DFT results

Si–N bond cleavage in Si(NH2)2(OH)-N(SiH3)2 (a silicon nitride cluster model) by HF2⁻ with NH4⁺ in aqueous solution (explicit solvation by 3 extra waters, 1 molar etchant in preassociated form, associative channel) was studied in r2SCAN-D4/SMD//B3LYP-D4 (remark: this method missed its lab check), where its Gibbs energy ΔG at 25 °C of the third intermediate (an adduct) referenced to infinitely separated reactants equals -65.4 kJ mol⁻¹, its fourth transition-state free energy with respect to infinitely separated reactants (hydrogen transfer, 25 °C) equals -18.8 kJ mol⁻¹, its ΔG of adduct intermediate IM4 with respect to the separate reactants at 25 °C equals -20.7 kJ mol⁻¹, its TS5 Gibbs free energy w.r.t. reactants at infinite separation (H transfer, 25 °C) equals 1.4 kJ mol⁻¹, its free-energy difference at 25 °C (fifth intermediate, an adduct, minus separated reactants) equals -7.9 kJ mol⁻¹ and its G_rel of the 6th TS (Si–N bond scission, T = 25 °C, zero at separated reactants) equals 6.5 kJ mol⁻¹.